First-principles data

| Compound | Space group | Functional | Result |
|---|---|---|---|
| CClLa₂ | R3̄m | r²SCAN | La–C nearest-neighbor distance 2.65 Å; La–Cl nearest-neighbor distance 3.16 Å |
| KPbScCl6 | P-31c | r²SCAN+rVV10 | Sc–Cl nearest-neighbor distance 2.50 Å; Pb–Cl nearest-neighbor distance 2.88 Å; K–Cl nearest-neighbor distance 3.09 Å |
| Br₃Gd₅O₁₀Te₂ | C2/m | r²SCAN | Te–O nearest-neighbor distance 1.84 Å; Gd–O nearest-neighbor distance 2.19 Å; Gd–Br nearest-neighbor distance 3.07 Å |
| C₂₆H₂₆F₆N₈O₆Si | P1̄ | r²SCAN+rVV10 | N–H nearest-neighbor distance 1.01 Å; C–H nearest-neighbor distance 1.08 Å; C–O nearest-neighbor distance 1.22 Å; O–N nearest-neighbor distance 1.23 Å; C–N nearest-neighbor distance 1.34 Å; shortest C–C distance 1.38 Å |
| Cs₈Ga₁₁ | R3̄c | r²SCAN | shortest Ga–Ga distance 2.62 Å; Cs–Ga nearest-neighbor distance 3.71 Å |
| Cl₆FeIr | P3̄1c | r²SCAN+U+rVV10 | Ir–Cl nearest-neighbor distance 2.35 Å; Fe–Cl nearest-neighbor distance 2.40 Å |
| O₁₃Pb₄TeTi₃ | R3m | r²SCAN | Te–O nearest-neighbor distance 1.92 Å; Ti–O nearest-neighbor distance 1.93 Å; Pb–O nearest-neighbor distance 2.28 Å |
| Ca₂YZn₂ | P4/mbm | r²SCAN | shortest Zn–Zn distance 2.47 Å; Y–Zn nearest-neighbor distance 2.98 Å; Ca–Zn nearest-neighbor distance 3.30 Å |
| Cu2Zn(PO4)(OH)3·2H2O | P21/c | r²SCAN+U | H–O nearest-neighbor distance 0.97 Å; P–O nearest-neighbor distance 1.54 Å; Cu–O nearest-neighbor distance 1.93 Å; Zn–O nearest-neighbor distance 1.93 Å |
| GaHfMoO₆ | P4₂nm | r²SCAN+U | Mo–O nearest-neighbor distance 1.93 Å; Ga–O nearest-neighbor distance 1.96 Å; Hf–O nearest-neighbor distance 2.05 Å |
| CoFe₄Hf₅ | P4/mmm | r²SCAN | Hf–Fe nearest-neighbor distance 2.70 Å; Hf–Co nearest-neighbor distance 2.74 Å |
| Ag₄In₂LaMg | R3̄m | r²SCAN | Mg–Ag nearest-neighbor distance 2.73 Å; Ag–In nearest-neighbor distance 2.79 Å; La–Ag nearest-neighbor distance 3.25 Å |
| InPd₅Y₂ | I4mm | r²SCAN | Pd–In nearest-neighbor distance 2.78 Å; shortest Pd–Pd distance 2.81 Å; Y–Pd nearest-neighbor distance 2.86 Å |
| LaSc₂Y₅ | Pbam | r²SCAN | shortest Sc–Sc distance 3.31 Å; Y–Sc nearest-neighbor distance 3.44 Å; shortest Y–Y distance 3.48 Å; La–Y nearest-neighbor distance 3.52 Å |
| Br₈PbTcTl₂ | P2/m | r²SCAN+rVV10 | Tc–Br nearest-neighbor distance 2.49 Å; Pb–Br nearest-neighbor distance 2.99 Å; Tl–Br nearest-neighbor distance 3.11 Å |
| Cl₆NpTl₂ | P2₁/c | r²SCAN+U | Np–Cl nearest-neighbor distance 2.61 Å; Tl–Cl nearest-neighbor distance 3.23 Å |
| GeHf₃Ru₄ | Pmmm | r²SCAN | Hf–Ru nearest-neighbor distance 2.68 Å; Ru–Ge nearest-neighbor distance 2.68 Å |
| Ba₂Br₆Pd | P2₁/c | r²SCAN+rVV10 | Pd–Br nearest-neighbor distance 2.46 Å; Ba–Br nearest-neighbor distance 3.23 Å |
| In₄Rh₅Ta | P4/mmm | r²SCAN | Ta–Rh nearest-neighbor distance 2.73 Å; Rh–In nearest-neighbor distance 2.77 Å |
| Cl₆CrIn₂Na | P2₁/c | r²SCAN+U+rVV10 | Cr–Cl nearest-neighbor distance 2.35 Å; Na–Cl nearest-neighbor distance 2.69 Å; In–Cl nearest-neighbor distance 3.19 Å |
| Bi₂InO₆Y | P2₁/c | r²SCAN | Bi–O nearest-neighbor distance 2.17 Å; In–O nearest-neighbor distance 2.19 Å; Y–O nearest-neighbor distance 2.26 Å |
| N₃WY | R3c | r²SCAN | W–N nearest-neighbor distance 1.87 Å; Y–N nearest-neighbor distance 2.35 Å |
| CaNiIn6 | P4/mmm | r²SCAN | Ni–In nearest-neighbor distance 2.70 Å; shortest In–In distance 2.76 Å; Ca–In nearest-neighbor distance 3.46 Å |
| MgSr₂Zn₅ | Cmcm | r²SCAN | shortest Zn–Zn distance 2.58 Å; Mg–Zn nearest-neighbor distance 2.81 Å; Sr–Zn nearest-neighbor distance 3.24 Å |